HSE06 on r²SCAN geometries gives an In atom (neighbours O at 2.11, 2.16, 2.22 and 2.27 Å; nearest metal In at 3.14 Å; 2.07 Å from the defect) with the most spin in its sphere at an O vacancy (charge +1; the missing O was bonded to 2 In and 2 Zn; nearest metals In at 2.1 Å, Zn at 2.4 Å, In at 2.4 Å, Zn at 2.8 Å and Zn at 3.8 Å) in amorphous InGaZnO4 (remark: a learned potential made the glass; it may ionize in a larger cell; this form is never the stable one in HSE06) a s-channel spin population in the atom's projector augmented-wave sphere of 0.169 electrons, a spin-up minus spin-down p occupancy of the atom's PAW sphere of 0.045 electrons and a d contribution to the atomic spin moment inside the PAW sphere of 0.006 electrons.

DFT-HSE06 gives an interstitial silicon atom in ZnTe (remark: the guest may have taken a host atom's site) a nearest-neighbor Si-Zn distance (charge state -2) of 2.29 Å.

DFT-r2SCAN gives the (111) surface of RuAl in Pm-3m (15.5 Å slab, with a stepped cut in a cell of 4.22 × 7.30 Å) (remark: r2SCAN probably overstates the clean faces' magnetism) a WF of 4.6 eV.

DFT-PBEsol gives Si solute at the (20-21)[1-210] symmetrical tilt grain boundary in hcp Ru (one solute atom per 0.72 nm²) (remark: only its sign in r2SCAN was checked against measurements) a change in Griffith work of interfacial separation per solute atom (Rice-Wang, negative if embrittling), solute at the energetically preferred site on either fracture surface of -0.90 eV.

RPBE//rev-vdW-DF2 gives the elementary step CH2CH* → CH2C* + H* on the Ni-terminated (100) surface of δ-Ni2Si (axes b < a < c) a transition-state energy relative to the adsorbed reactant of 0.99 eV.

r²SCAN+rVV10 predicts that the etch step CH2F2(g) → CH2F (on 1 N) + F (on 1 Si) (CH2F2 breaking its C-F bond) on adsorbate-free β-Si3N4(0001) (1.50 nm² cell) (remark: the surface is metastable, as it has a lower form; charges from the smooth valence density) has an overall Bader (AIM) charge on the atoms of gas-phase origin at the TS geometry of -0.15 e and a sum of the Bader charges of the atoms from the gas phase (products adsorbed) of -0.43 e.

HISS + transition-state theory with a kT/h prefactor gives a near-interface C dangling bond with three Si back-bonds at SiO2 on both polar faces of 4H-SiC, in model 3 (0.8 Å into the 4H-SiC from interface 2, the C face, (000-1), of 4H-SiC against SiO2, total charge 0, reaction: C• + H2 → C-H + H) (remark: one path at one site in one model; the same calculation in HSE06 missed its lab check) a log₁₀ of the forward reaction rate (s⁻¹) including zero-point energy at 125 °C of 5.7, a log₁₀ of the forward reaction rate (s⁻¹) including zero-point energy at 400 °C of 8.9, a log10 k_r (s⁻¹, ZPE-corrected, T = 125 °C) of 5.4 and a log10 k_r (s⁻¹, ZPE-corrected, T = 400 °C) of 8.7.

r²SCAN on HSE06 geometries predicts that carbon replacing silicon next to a missing silicon atom in zinc-blende Si0.5Ge0.5 in F-43m, cubic (an ordered alloy, charge -1, spin 1/2, about Cs symmetry, nucleus: Ge with 3 Si at 2.41 to 2.44 Å, with the most spin, mean of 2 alike) (remark: the ground state is unsure; may be spin-contaminated) has a Voronoi spin population of the atom of 0.256 electrons.

RPBE-D3//r²SCAN+rVV10 predicts that SiH2Cl2 adsorbed on bare In0.5Ga0.5As(110) (coverage 0.69 per nm², reacted: split into SiH2Cl (on As) and Cl (on Ga), 1 Si-Cl bond opened) (remark: the same calculation in r2SCAN+rVV10 missed its lab check; the alloy is an ordered stand-in; other products may be lower) has an E_ads for reactive adsorption from the gas phase (negative if exothermic) of -1.08 eV.

r²SCAN+rVV10//rev-vdW-DF2 predicts that the dissociation of adsorbed Cp into adsorbed cyclo[CCHCHCHCH] and an adsorbed H atom on the Si-terminated NbSi2(10-12) surface (remark: the same calculation in rev-vdW-DF2 missed its lab check) has a transition-state energy relative to the adsorbed reactant of 1.01 eV.

DFT-HSE06 gives O-vacancy defect near the interface between SiO2 and Si(110) (4.7 Å into the amorphous SiO2 from interface 2, at a site bonded to 2 Si) (remark: one site in one model; a metastable level; this method missed its lab check; includes rebonding) a total mass-weighted displacement, +2/+1 of 8.1 amu^½ Å.

ωB97M-V//ωB97X-D3(BJ) gives the gas-phase electron–GeH2(OH)2 collision process yielding the GeH(OH)2⁺ fragment ion, a neutral H atom and 2 free electrons (remark: not checked against measurements) an E_th (thermochemical, 0 K) of 10.91 eV.